Computed values

Within ωB97X-D3(BJ), the pre-reaction complex of the gas-phase ligand exchange SiH₂ClCH₃ + BH₃ → SiH₃Cl + BH₂CH₃ (singlet) is found to have a B-C distance (bond that the reaction forms) of 3.16 Å and a B-C Mayer bond order (bond that the reaction forms) of 0.00. Within ωB97X-D3(BJ), the reactant complex of the gas-phase ligand exchange InH(CH3)2 + BH3 → InH2(CH3) + BH2CH3 (singlet) is found to have a B-C distance (bond that the reaction forms) of 3.74 Å and a B-C Mayer bond order (bond that the reaction forms) of 0.00. the protolytic elimination of CH₄ from BI(CH₃)₂ + HI to form BI₂CH₃ in the gas phase was studied in ωB97X-D3(BJ), where its B-C distance (reacting bond in the first reactant) equals 1.56 Å, its B-C Mayer bond order (reacting bond in the first reactant) equals 1.22, its Hirshfeld charge on the B in the first reactant equals 0.16 e, its H-I distance (reacting bond in the second reactant) equals 1.61 Å and its H-I Mayer bond order (reacting bond in the second reactant) equals 0.99.